Calculated properties

crystal & symmetry & case & method & remark & result \\
\hline
silicon nitride cluster model Si(NHSiH$_{3}$)$_{2}$F-NHSiH$_{3}$ in the second intermediate state of its H$_{3}$PO$_{4}$-facilitated Si–N hydrolysis in water & - & 3 further explicit waters, etchant at 1 mol/L, associative path; at this point: adduct & ωB97M-V/SMD//B3LYP-D4 & - & Si-N Wiberg bond order (bond to the leaving group) 0.52; intrinsic atomic orbital charge on the leaving N -0.95 e \\
wurtzite AlN & No. 186 & Ru interstitial ($\mathrm{Ru_{i}}$), defect charge +2, conc. 1E20 cm-3, w/o free-carrier scattering, directional avg. & HSE06 (partly with r2SCAN force constants) + T-matrix and Boltzmann transport & the same calculation in r2SCAN missed its lab check on dopants that give free carriers; the defect's scattering is probably a little low & reduction of the lattice thermal conductivity at 300 K 66 %; added thermal resistivity at 300 K 5.6 m K/kW \\
H_i near the Al$_{2}$SiO$_{5}$/GaN(0001) interface & - & 2.5 Å into the amorphous Al2SiO5 from interface 1, the Ga face, (0001), of GaN against Al2SiO5, bonded to 1 O at charge +1, bonded to 1 Al + 1 Si at charge -1, Fermi level at the VBM of GaN, against H2 molecules & hybrid DFT (HSE06) & one site in one model; includes a wider rearrangement of the stack; not checked against measurements & formation energy (charge -1) 3.84 eV \\
WCl5 adsorbed on bare β-Si3N4(0001) & - & coverage 0.67 per nm², intact & r2SCAN+rVV10 & partly dissociated, with a bond stretched by over 18%; the surface is metastable, as it has a lower form & deformation energy of the surface 1.79 eV; deformation energy of the adsorbate 3.01 eV; interaction energy of the deformed adsorbate and surface -9.93 eV; nonlocal dispersion term of the adsorption energy -0.67 eV; zero-point energy change on adsorption 0.05 eV; highest harmonic wavenumber of the adsorbate 589 cm-1 \\
sinoite (Si$_{2}$N$_{2}$O) & - & N-N pair (NO–NO), most stable geometry for each charge state & DFT (r2SCAN) & not checked against measurements & lowest principal value of the elastic dipole (positive if it expands the crystal) (charge +2, Fermi level at the valence band top) 0.8 eV; middle principal value of the elastic dipole (positive if it expands the crystal) (charge +2, Fermi level at the valence band top) 2.5 eV; highest principal value of the elastic dipole (positive if it expands the crystal) (charge +2, Fermi level at the valence band top) 15.3 eV \\
amorphous In-Ga mixed oxide with a molar In-to-Ga ratio of 2:1 & - & O atom (neighbours Ga at 1.91 Å (which has 4 O), In at 2.15 Å (4 O), In at 2.23 Å (6 O), In at 2.30 Å (5 O); 2.61 Å from the defect) at an O vacancy with one H 2.6 Å away (charge -1; as H on metal; the missing O was bonded to 3 In and 1 Ga; the metals nearest to the vacant site are In at 1.7 Å, Ga at 2.2 Å, In at 2.2 Å, Ga at 2.5 Å and Ga at 3.5 Å) & DFT (r2SCAN) & not checked against measurements; a learned potential made the glass; metals trap two of the electrons, and in HSE06 such forms are almost never as stable as charge +1; without the cell's charged background, about 0.2 eV higher per unit of positive charge; with the core hole its sign may differ & initial-state O 1s binding-energy shift (relative to its element's mean in the defect-free film) 0.45 eV; initial-state O 1s binding-energy shift (relative to the same atom without the defect) 0.67 eV \\
baddeleyite-type HfO$_{2}$ & - & Ni interstitial ($\mathrm{Ni_{i}}$), overall spin moment 1 μB when the defect charge is +1, 0 μB when it is 0 & DD-r2SCAN & a lower electronic state was found; other motions may carry the capture; one vibration describes it poorly; the host also self-traps holes; such barriers missed their lab check, and real ones can be far lower & Marcus capture barrier (hole capture at charge 0) 1.44 eV \\
α-quartz SiO2(0001) with 9.7 geminal silanols per nm², after 6.3 exchanges per nm² of OH for Cl & - & one impact of a neutral 25 eV Ar atom, incident along the normal, on a line that passes 1.52 Å from Cl 0.7 Å above the top and 1.33 Å from O 2.2 Å below the top, slab at 0 K, depths below the host's highest atom, negative above it & r2SCAN molecular dynamics & one trajectory, not a mean & gain in potential energy (at 39.4 fs) 5.14 eV; gain in potential energy (at 46.9 fs) 5.34 eV; gain in potential energy (at 57.4 fs) 10.15 eV; gain in potential energy (at 99.4 fs) 16.14 eV; gain in potential energy (at 259.9 fs) 10.79 eV; gain in potential energy (at 393.4 fs) 7.04 eV \\
SF$_{6}$ on unpassivated, bare Ni(111) & - & intact molecule, surface coverage 1.20 nm^-2 & rev-vdW-DF2 & the same calculation in r2SCAN+rVV10 missed its lab check; at best metastable, as a reacted form is lower in r2SCAN+rVV10 & adsorption energy (negative if bound) -0.19 eV \\
aqueous Ge–N bond scission via acid hydrolysis with H$_{3}$O⁺ in a GeF$_{3}$-NHGe(OH)$_{3}$ cluster representing the oxidized surface of germanium nitride & - & 3 additional explicit water molecules, 1 M etchant, associative mechanism & ωB97M-V/C-PCM//B3LYP-D4 & this method missed its lab check; probably too high, as the hydronium must stay beside the bond & Gibbs energy of the fourth intermediate relative to the separated reactants (adduct, 25 °C) -26.9 kJ/mol; Gibbs energy of the fifth transition state relative to the separated reactants (Ge-N breaks, 25 °C) 23.2 kJ/mol; Gibbs energy of the product complex relative to the separated reactants (25 °C) -18.4 kJ/mol \\
alpha-quartz GeO$_{2}$ & - & N-Y pair (NO–YGe), charge +1, spin 1/2, about C1 symmetry, nucleus: Ge with 3 O at 1.73 to 1.79 Å and 1 N at 1.89 Å, part of the defect, 1.89 Å from the atom with the most spin & DD-PBE0 on HSE06 geometries & a lower, rearranged state exists & quadrupole coupling eQVzz/h of ⁷³Ge 27.3 MHz; net spin on the atom (in its Voronoi cell) 0.001 electrons \\
F-43m BAs host with tellurium incorporated at 1.56% of the arsenic lattice positions (5.7×10²⁰ cm⁻³) & - & neutral dopants in a periodic supercell, undoped r2SCAN lattice parameters & DFT (r2SCAN) & the same calculation in HSE06 missed its lab check & change from spin-orbit coupling in the optical effective mass (undoped host with as many electrons in rigid bands) 0.0 % \\
Sc- and H-doped o-HfO$_{2}$ (Pca2₁), Sc on 6.25% of cation sites and H on 3.12% of anion sites & - & no applied stress, random alloy modelled by one Hf$_{30}$Sc$_{2}$O$_{62}$H$_{2}$ SQS, single-domain, axis convention: 1 the longest axis, 3 parallel to P on the fluorite-referenced branch & DFT (r2SCAN) & not checked against measurements & piezoelectric constant d33 -1.3 pm/V; piezoelectric constant d31 -3.5 pm/V; piezoelectric constant d32 -1.9 pm/V; piezoelectric constant d15 -3.2 pm/V; piezoelectric constant d24 5.9 pm/V; piezoelectric constant d33,f of a clamped film (along c) -2.81 pm/V \\
amorphous multicomponent oxide with In, Ga and Zn cations in a mole ratio of 3:2:1 & - & O atom (bonded to 2 In and 1 Ga; 2.32 Å from the defect) at interstitial H (charge -1; as H on metal; nearest metals Ga at 1.7 Å, Zn at 1.7 Å, Ga at 2.4 Å, In at 2.9 Å and In at 2.9 Å) & LAK on r2SCAN geometries & such values missed their lab check; a learned potential made the glass; usually not the lowest form at this charge & quadrupole coupling C_Q of ¹⁷O 5.38 MHz \\
bond-breaking step that turns adsorbed CH$_{3}$NH$_{2}$ into adsorbed CH$_{2}$NH$_{2}$ plus hydrogen adatom on Si/Ti-terminated Ti$_{5}$Si$_{3}$(0001) & - & - & harmonic transition-state theory on r2SCAN+rVV10//rev-vdW-DF2 & the same calculation in rev-vdW-DF2 missed its lab check on barriers; run without spin, with rev-vdW-DF2's change with spin added; the program warned about an electronic state & log10 of the forward rate constant in s⁻¹ (200 °C) 7.9; log10 of the forward rate constant in s⁻¹ (300 °C) 8.7; log10 of the forward rate constant in s⁻¹ (400 °C) 9.2; log10 of the backward rate constant in s⁻¹ (300 °C, per site at unit coverages) -7.8; log10 of the reaction probability per collision from the gas (300 °C) 0.0 \\
amorphous Ga-Zn mixed oxide with a molar Ga-to-Zn ratio of 1:2 & - & Zn atom (bonded to 4 O at 1.95 to 2.04 Å), pristine, quenched model 4 & HSE06 on r2SCAN geometries & such values missed their lab check; a learned potential made the glass & quadrupole coupling C_Q of ⁶⁷Zn -16.6 MHz \\
gas-phase protolysis SiH$_{2}$(N(CH$_{3}$)$_{2}$)(OCH$_{3}$) + CH$_{3}$OH → SiH(N(CH$_{3}$)$_{2}$)(OCH$_{3}$)$_{2}$ + H$_{2}$ & - & - & PBE0-D3(BJ)//ωB97X-D3(BJ) & - & reaction enthalpy at 298 K -101.7 kJ/mol \\
reaction 2 Ni(Me-amd)2(g) + 11/2 [AlH(CH3)2]2(g) → Ni2Al3(s) + 2 Al(Me-amd)(CH3)2(g) + 6 Al(CH3)3(g) + 2 CH3NC(CH3)NCH2(g) + 13/2 H2(g) & - & Me-amd: N,N'-dimethylacetamidinate & CCSD(T) with measured sublimation enthalpies and rev-vdW-DF2's formation energy of the solid & - & reaction enthalpy at 298 K -1.54 eV \\
bilayer of BiTeI (Te-Bi-I from the bottom) on BiTeI (I-Bi-Te from the bottom) with its upper layer shifted 5/12 of the cell's long diagonal from AcB BaC stacking & - & sites lettered from the bottom, anions in capitals, AcB CbA is at 1/3 & r2SCAN+rVV10 & not checked against measurements & energy relative to AcB CbA stacking 9.86 meV per unit cell; interlayer spacing between the facing atomic planes 3.393 Å \\
4H-SiC & - & B-F pair (BSi–FC), 4H polytype, charge +1, spin 1/2, on the hexagonal site of Si and the quasi-cubic site of C, about C1 symmetry, nucleus: Si with 4 C at 1.88 to 1.89 Å, 2.89 Å from the atom with the most spin & hybrid DFT (HSE06) & this charge is never the stable one; the isotropic part lacks core polarization & principal ²⁹Si hyperfine value (smallest in size) -29.1 MHz; principal ²⁹Si hyperfine value (middle in size) -30.4 MHz; principal ²⁹Si hyperfine value (largest in size) -34.9 MHz \\
CuAu-ordered AlGaAs$_{2}$ & No. 115 & Pd at the Ga position (PdGa), chemically ordered alloy & DD-RSH-CAM & - & emission width at 300 K (electron capture at charge 0) 0.20 eV \\
Si$_{44}$O$_{66}$ model of amorphous SiOₓ with x = 1.5 & - & reaction Si-Si + HCl → Si-Cl + H-Si of one molecule with one Si-Si bond, cleaving one typical 2.33 Å bond, attacked Si center with 3 O and 1 Si ligands, leaving Si with 1 O and 3 Si, angles to the bond at the leaving atom 104°, 108° and 114° & PBE0-D3(BJ) on r2SCAN+rVV10 geometries & the glass is a bond-switching model & calculated gap of the cell at Γ (before the molecule comes) 4.65 eV; calculated gap of the cell at Γ (with the molecule beside it, before it reacts) 4.63 eV; calculated gap of the cell at Γ (at the transition state) 4.51 eV; calculated gap of the cell at Γ (in the product) 4.68 eV \\
rock-salt MgO & - & N-H pair ($\mathrm{N_{O}}$–$\mathrm{H_{i}}$), charge -1, spin 1/2, about Cs symmetry, nucleus: O with 1 H at 1.91 Å and 6 Mg at 2.02 to 2.26 Å, 1.91 Å from the atom with the most spin, mean of 2 alike & hybrid DFT (HSE06) & this charge is never the stable one; the sign means little, as η is near 1 & quadrupole coupling eQVzz/h of ¹⁷O 0.66 MHz; field-gradient asymmetry η 0.97 \\
diamond-cubic Ge & No. 227 & Bi-S pair (BiGe–SGe), at the measured lattice, charge -1, atom: S with 3 Ge at 2.27 to 2.84 Å, part of the defect & r2SCAN ΔSCF & such values missed their lab check, which had only other elements; one k-point can split like atoms by about 0.3 eV & core-level S 2p binding-energy shift (relative to S on Ge's site at charge 0) -1.02 eV; initial-state part of the S 2p shift (relative to S on Ge's site at charge 0) -1.11 eV; final-state (screening) part of the S 2p shift (relative to S on Ge's site at charge 0) 0.09 eV \\
reaction MoH2(EtCp)2* → MoH2(EtCp)* + (EtCp)* on Mo(110) precovered with 9.1 O per nm² & - & in-plane cell area 1.75 nm² & harmonic transition-state theory on rev-vdW-DF2 & this method missed its lab check on clean surfaces' barriers; may be too fast, as any rise to the separated fragments isn't counted & log10 of the reaction probability per collision from the gas (300 °C, if the layer doesn't block it) 0.0 \\
amorphous Ga-Zn oxide (Ga:Zn = 2:1) & - & Zn atom (bonded to 3 O and 1 H; to 4 O without the defect; 1.90 Å from the defect) at an O vacancy with one H 4.1 Å away (charge -1; as H on metal; the missing O was bonded to 2 Ga and 1 Zn; the metals nearest to the vacant site are Zn at 1.3 Å, Ga at 1.4 Å, Ga at 2.5 Å, Ga at 3.3 Å and Ga at 3.7 Å) & LAK on r2SCAN geometries & such values missed their lab check; a learned potential made the glass; metals trap two of the electrons; includes a lasting rearrangement of the glass & quadrupole coupling C_Q of ⁶⁷Zn 37.7 MHz \\
SiO$_{2}$/Si$_{0.5}$Ge$_{0.5}$(001) strained to Si & - & Si dangling bond (backed by two Si and one Ge, a model of the Pb1 centre) near the interface, 1.0 Å into the Si0.5Ge0.5 from interface 1, total charge 0, reaction: Si• + H2O → Si-OH + H & DFT (r2SCAN) & one path at one site in one model; the released atom ends up bonded, not free; an end point may not be fully relaxed; the products have a lower arrangement; the end differs between HSE06 and r2SCAN; not checked against measurements & reverse barrier 0.92 eV; reaction energy (final less initial state) 0.84 eV \\
aqueous-phase Si–H bond breaking induced by the HF$_{2}$⁻ ion in the Si native-oxide model cluster Si(OSiH$_{3}$)(SiH$_{3}$)$_{2}$–H & - & 3 additional explicit water molecules, 1 M etchant, associative mechanism & LC-ωPBE-D3(BJ)/SMD//B3LYP-D4 & this method missed its lab check; no saddle was found, so a constrained structure stands in for it & Gibbs energy of the first transition state relative to the separated reactants (Si-F forms, 25 °C) 34.8 kJ/mol \\
HfAl$_{2}$O$_{5}$ glass & - & reaction Hf-O + H2 → Hf-H + H-O of one molecule with one Hf-O bond, one scissile bond of 2.09 Å picked for a low-energy TS, attacked Hf centre bearing 6 O, departing O bearing 2 Al and 1 Hf at 99° and 111° to the scissile bond & r2SCAN+rVV10 & barely checked against measurements; a learned potential made the glass; other bonds change too; probably about 0.2 eV too low, to judge by coupled cluster on molecules; the search is unsure in glasses with a metal; includes the molecule's move from another atom, where it may react more easily; the attacked bond doesn't fully break & activation barrier (from the molecule's lowest state beside the bond) 0.53 eV \\
diamond (C) & - & Pd on a lattice site (PdC), overall spin moment 3 μB when the defect charge is -1, 2 μB when it is -2 & hybrid DFT (HSE06) & such values missed their lab check & relaxation energy (charge -1, from the geometry of charge -2) 0.20 eV; Huang Rhys factor (charge -1, from the geometry of charge -2) 6.2; effective phonon energy (charge -1, along the -1/-2 configuration coordinate) 33 meV; relaxation energy (charge -2, from the geometry of charge -1) 0.18 eV; Huang Rhys factor (charge -2, from the geometry of charge -1) 5.4; effective phonon energy (charge -2, along the -1/-2 configuration coordinate) 32 meV \\
pseudomorphic Al0.25Ga0.75N on GaN(0001) & - & Ga atom (bonded to 1 H at 1.68 Å and 3 N at 1.91 to 1.93 Å; bonded to the added H; 0.9 Å into the GaN from the interface at the Ga face (0001) of GaN) at an N vacancy with added H (charge 0; 0.9 Å into the GaN from the interface at the Ga face (0001) of GaN) in a stack & PBEsol ΔSCF on HSE06 geometries & atoms' shifts narrowly missed their lab check; one small model of the interface; the alloy is an ordered stand-in & core-level Ga 2p binding-energy shift (relative to the same atom without the defect) 0.27 eV; initial-state part of the Ga 2p shift (relative to the same atom without the defect) 0.50 eV; final-state (screening) part of the Ga 2p shift (relative to the same atom without the defect) -0.23 eV \\
Ni(iPr-amd)2 adsorbed on Al/Ni-terminated NiAl(110) precovered with 0.6 iPr-amd per nm² & - & 1.64 nm² cell, iPr-amd: N,N'-diisopropylacetamidinate & r2SCAN+rVV10//rev-vdW-DF2 & the same calculation in rev-vdW-DF2 missed its lab check on clean surfaces; the layer rearranges into a higher form than its reference, and a lower one may exist & adsorption energy (negative if bound) -1.99 eV; change in adsorption energy from the clean surface (positive if weaker) 0.24 eV \\